DFT results

## In3S5Sc2TeY in Cm, monoclinic
r2SCAN results
directional harmonic mean hole mass ⟨1/mh*⟩⁻¹: 0.599 m0
highest Gamma-point phonon wavenumber of the calculated cell: 306.6 cm⁻¹

## Lu2Mn3Fe in R-3m
HSE06 results
near-Fermi-level density of states (DOS, window half-width ≈ 0.2 eV): 0.716 states/eV per atom
near-EF spin polarization: -29.77 %
maximum spin magnetic moment on a single atom: 4.246 μB

## NSc3Zn in Pm-3m, cubic
PET-OMAD-S (machine-learned potential) results
atomic volume: 16.5 A^3/atom

## hexagonal potassium antimonide
r2SCAN results
calculated energy gap: 0.80 eV
observed: band gap = 1.1 eV (hexagonal, n-type photocathode)

## Ga3Hf2Ni in R-3m, rhombohedral
PBEsol results
atomic volume: 15.5 A^3/atom

## Br5ClRb2V2 in Amm2, orthorhombic
PBEsol results
remark: not the ground state
atomic volume: 28.8 A^3/atom

## Cd2CoO3 in Cc, monoclinic
r2SCAN results
remark: not the ground state
mass per unit volume: 6.302 g/cc
mean nearest-neighbour distance: 2.035 Å
unit cell dimension a: 5.987 Å
lattice parameter b: 10.41 Å
c: 5.936 Å
β angle of the conventional unit cell: 109.0 °

## Mo5Nb3 in P4/mmm
WC results
remark: doubtful: it includes the strain energy of another functional's geometry
formation energy: -0.12 eV atom⁻¹

## Al3Cu2 in P-3m1, trigonal
PBEsol results
remark: without LO-TO splitting
maximum zone-center phonon frequency (no LO-TO splitting): 356 cm⁻¹

## Al2GaZn2 in P2/m, monoclinic
r2SCAN results
atomic volume: 16.5 A^3/atom

## ordered W0.5Mo0.5Ru in I4/mmm, tetragonal
PET-OMAD-S (machine-learned potential) results
formation energy: 0.06 eV atom⁻¹

## InLuYZn in I4/mmm, tetragonal
SevenNet-l3i5 (machine-learned potential) results
remark: doubtful: it relaxed to a cell whose proportions differ from the given one's by over 8%
isotropic shear modulus μ (Hill approximation): 15.42 GPa
Young's modulus (Voigt–Reuss–Hill average): 42.62 GPa
highest Gamma-point phonon wavenumber of the calculated cell: 135.7 cm⁻¹
mixing energy relative to Y2ZnIn and Lu2ZnIn in the P4/mmm structure: 1.667 meV per atom
ν (Hill average): 0.382
longitudinal sound speed in the polycrystalline material: 3.257 km/s

## InAl2BN4 in P-42m, +2% biaxial strain in the (001) plane
PBEsol+D3(BJ) results
atomic volume: 10.3 A^3/atom

## silver aluminium selenide (AgAlSe2) in P3m1, trigonal, +0.75% [1-100] uniaxial strain
revTPSS results
total energy per atom referenced to zero strain: 0.276 meV per atom
applied uniaxial stress (σ > 0 for tension): 0.570 GPa

## KNaBaSn in F-43m
BLYP+D3(BJ) results
atomic volume: 33.3 A^3/atom

## NiRhW6 in Pm-3, cubic
MS-B86bl results
formation energy: 0.11 eV atom⁻¹